{"compound": "the aqueous cleavage of the Ge-Ge bond of GeH(SiH3)2-GeH3 (a cluster model of SiGe) by F⁻", "system": "3 further explicit waters, etchant at 1 mol/L, direct path with no adduct", "method": "B3LYP-D4/C-PCM", "remark": "this method missed its lab check; ωB97M-V's barriers for Ge and SiGe are far above those from measured etch rates", "Gibbs free energy rise ΔG (25 °C, between the two barrier-defining points of ωB97M-V) [kJ mol⁻¹]": 169.9}
{"compound": "the aqueous cleavage of the Si-Ge bond of SiH2(GeH3)-GeH3 (a cluster model of SiGe) by HF2⁻ with NH4⁺", "system": "3 further explicit waters, etchant at 1 mol/L, its parts already together, associative path", "method": "B3LYP-D4/C-PCM", "remark": "this method missed its lab check; rough, as its top isn't a saddle; ωB97M-V's barriers for Ge and SiGe are far above those from measured etch rates", "Gibbs free energy rise ΔG (25 °C, between the two barrier-defining points of ωB97M-V) [kJ mol⁻¹]": 103.5}
{"compound": "aqueous cleavage of the Si-H bond of Si(SiH3)(PH2)(OH)-H (a cluster model of silicon with phosphorus) by HF2⁻", "system": "3 further explicit waters, etchant at 1 mol/L, associative path", "method": "B3LYP-D4/C-PCM", "remark": "this method missed its lab check", "Gibbs free energy rise ΔG (25 °C, between the two barrier-defining points of ωB97M-V) [kJ mol⁻¹]": 70.8}
{"compound": "H₃PO₄-assisted Si(NH₂)(OH)₂-NHSiH₃ + H2O reaction (aqueous Si–N cleavage, silicon nitride cluster model)", "system": "3 further explicit waters, etchant at 1 mol/L, associative path", "method": "B3LYP-D4/C-PCM", "remark": "this method missed its lab check; probably overstates the barrier, as another protonated group would leave first; ωB97M-V's Si-N barriers are far below those from measured etch rates", "Gibbs free energy rise ΔG (25 °C, between the two barrier-defining points of ωB97M-V) [kJ mol⁻¹]": 37.6}
{"compound": "the aqueous cleavage of the Si-Cl bond of Si(SiH3)3-Cl (a cluster model of silicon after a halogen's etch) by water (helped by NH3)", "system": "3 further explicit waters, etchant at 1 mol/L, associative path", "method": "B3LYP-D4/C-PCM", "remark": "this method missed its lab check; rough, as its top isn't a saddle", "Gibbs free energy rise ΔG (25 °C, between the two barrier-defining points of ωB97M-V) [kJ mol⁻¹]": 38.7}
{"compound": "the aqueous cleavage of the Si-Si bond of SiH(SiH3)2-SiH3 (a cluster model of silicon) by HCl", "system": "3 further explicit waters, etchant at 1 mol/L, its parts already together, direct path with no adduct", "method": "B3LYP-D4/C-PCM", "remark": "this method missed its lab check", "Gibbs free energy rise ΔG (25 °C, between the two barrier-defining points of ωB97M-V) [kJ mol⁻¹]": 152.3}
{"compound": "aqueous oxidation of the Si-C bond of Si(OSiH3)3-CH3 (a cluster model of a low-k organosilicate) by HO2⁻", "system": "3 further explicit waters, etchant at 1 mol/L, multistep oxidation", "method": "B3LYP-D4/C-PCM", "remark": "this method missed its lab check", "Gibbs free energy rise ΔG (25 °C, between the two barrier-defining points of ωB97M-V) [kJ mol⁻¹]": 102.3}
{"compound": "the aqueous cleavage of the Si-Br bond of SiH(SiH3)2-Br (a cluster model of silicon after a halogen's etch) by F⁻", "system": "3 further explicit waters, etchant at 1 mol/L, associative path", "method": "B3LYP-D4/C-PCM", "remark": "this method missed its lab check; rough, as its top isn't a saddle", "Gibbs free energy rise ΔG (25 °C, between the two barrier-defining points of ωB97M-V) [kJ mol⁻¹]": 39.6}
{"compound": "hydrolytic cleavage of the silicon–oxygen bond of the SiO₂ model compound Si(OSiH₃)F₂-OSiH₃ facilitated by aqueous NH₃", "system": "3 further explicit waters, etchant at 1 mol/L, associative path", "method": "B3LYP-D4/C-PCM", "remark": "this method missed its lab check", "Gibbs free energy rise ΔG (25 °C, between the two barrier-defining points of ωB97M-V) [kJ mol⁻¹]": 53.6}
{"compound": "water attack on cluster-modeled SiCN (Si(OH)₃-NHSi(CH₃)₃) with Si-N bond rupture in aqueous solution", "system": "3 further explicit waters, in pure water, associative path", "method": "B3LYP-D4/C-PCM", "remark": "this method missed its lab check; ωB97M-V's Si-N barriers are far below those from measured etch rates", "Gibbs free energy rise ΔG (25 °C, between the two barrier-defining points of ωB97M-V) [kJ mol⁻¹]": 80.2}
{"compound": "Si-N bond scission by aqueous HF in Si(NH₂)₃-NHSi(NH₂)₃ (a model cluster for Si3N4)", "system": "3 further explicit waters, etchant at 1 mol/L, associative path", "method": "B3LYP-D4/C-PCM", "remark": "this method missed its lab check; probably overstates the barrier, as another protonated group would leave first; ωB97M-V's Si-N barriers are far below those from measured etch rates", "Gibbs free energy rise ΔG (25 °C, between the two barrier-defining points of ωB97M-V) [kJ mol⁻¹]": 49.3}
{"compound": "Si-N bond scission by aqueous H₃PO₄ in Si(NH₂)₃-NHSi(OH)₃ (a model cluster for Si3N4)", "system": "3 further explicit waters, etchant at 1 mol/L, associative path", "method": "B3LYP-D4/C-PCM", "remark": "this method missed its lab check; probably overstates the barrier, as another protonated group would leave first; ωB97M-V's Si-N barriers are far below those from measured etch rates", "Gibbs free energy rise ΔG (25 °C, between the two barrier-defining points of ωB97M-V) [kJ mol⁻¹]": 48.4}
{"compound": "aqueous reaction between the HF₂⁻ anion and Si(OH)F₂-H that breaks the Si–H bond", "system": "3 further explicit waters, etchant at 1 mol/L, associative path", "method": "B3LYP-D4/C-PCM", "remark": "this method missed its lab check", "Gibbs free energy rise ΔG (25 °C, between the two barrier-defining points of ωB97M-V) [kJ mol⁻¹]": 51.6}
{"compound": "breaking of the Si-O bond in a cluster model of SiO₂, SiF₃-OSi(OH)₂F, by HF with H₃O⁺ participation in the aqueous phase", "system": "3 further explicit waters, etchant at 1 mol/L, its parts already together, associative path", "method": "B3LYP-D4/C-PCM", "remark": "this method missed its lab check", "Gibbs free energy rise ΔG (25 °C, between the two barrier-defining points of ωB97M-V) [kJ mol⁻¹]": 28.1}
{"compound": "the aqueous cleavage of the Ge-F bond of [GeF4-F]⁻ by water (helped by HF)", "system": "3 further explicit waters, etchant at 1 mol/L, associative path", "method": "B3LYP-D4/C-PCM", "remark": "this method missed its lab check", "Gibbs free energy rise ΔG (25 °C, between the two barrier-defining points of ωB97M-V) [kJ mol⁻¹]": 59.5}
{"compound": "HO₂⁻-mediated Si–H bond oxidation of the Si model cluster Si(SiH₃)(OH)₂–H in water", "system": "3 further explicit waters, etchant at 1 mol/L, multistep oxidation", "method": "B3LYP-D4/C-PCM", "remark": "this method missed its lab check", "Gibbs free energy rise ΔG (25 °C, between the two barrier-defining points of ωB97M-V) [kJ mol⁻¹]": 59.6}